Simulation summary

compound & symmetry & system & functional & remark & result \\
\hline
PtAl & P213 & free-standing 1.22 nm thick (100) film, 10 atomic layers, both faces Al/Pt-terminated and cut 0.92 Å above the next Al/Pt layer, with 4.2 F atoms/nm² adsorbed in an ordered layer on the top face, 300 K, current along the less conductive in-plane <100> axis & RPBE on rescaled r²SCAN geometries & not checked against measurements & ballistic conductance per unit width for a Fermi level shift of -0.2 eV 5.68 G₀/nm; ballistic conductance per unit width for a Fermi level shift of -0.1 eV 4.21 G₀/nm; ballistic conductance per unit width for a Fermi level shift of +0.1 eV 4.74 G₀/nm; ballistic conductance per unit width for a Fermi level shift of +0.2 eV 5.00 G₀/nm \\
In-Ga-Zn oxide (amorphous, 3:2:1 metal atomic ratio) & - & In atom (bonded to 5 O at 2.12 to 2.37 Å), defect-free, melt-quenched sample 6 & r²SCAN & such values missed their lab check, which had only other elements; a learned potential made the glass; the sign means little, as η is near 1 & quadrupole coupling constant C_Q of ¹¹⁵In -170 MHz; asymmetry parameter η of the electric field gradient tensor 0.98 \\
amorphous Ga$_2$O$_3$ (a-Ga$_2$O$_3$) & - & Ga atom (bonded to 5 O; to 4 O without the defect; 2.84 Å from the defect) at an O vacancy (charge 0; the missing O was bonded to 3 Ga; nearest metals Ga at 1.4 Å, Ga at 1.5 Å, Ga at 2.8 Å, Ga at 3.2 Å and Ga at 3.3 Å) & r²SCAN & not checked against measurements; a learned potential made the glass; with the core hole its sign may differ & initial-state contribution to the Ga 1s binding energy shift from the average over Ga atoms in the defect-free film 0.20 eV; initial-state Ga 1s core-level binding energy shift relative to the same atom in the defect-free structure 0.09 eV \\
cleavage of the Si–O bond of Si(CH$_3$)(OH)$_2$–OSi(OH)$_3$ in water by HO$_2$⁻ acting without breaking its own O–O bond (cluster model of a low-k organosilicate dielectric) & - & 3 additional explicit water molecules, 1 M etchant, associative mechanism & r²SCAN-D4/SMD//B3LYP-D4 & this method missed its lab check & overall free-energy barrier ΔG‡ (25 °C, largest climb from the reactants or any earlier minimum) 70.7 kJ/mol; log10(k$_{Eyring}$/s⁻¹) per bond at 25 °C with 1 mol/L etchant 0.4 \\